Simulation summary

antipolar Pbca phase of ZrO₂ with Mg substituted on 3.12% of the cation sites and 1.56% of the O sites vacant for charge compensation, clamped to the polar phase's (001) plane at +2% biaxial strain, in its own lowest orientation, one quasi-random Zr31MgO63 cell; r2SCAN (remark: not checked against measurements); pseudocubic short-axis length: 4.969 Å; intermediate-length cell edge in the pseudocubic setting: 5.171 Å; max(a_pc, b_pc, c_pc): 5.383 Å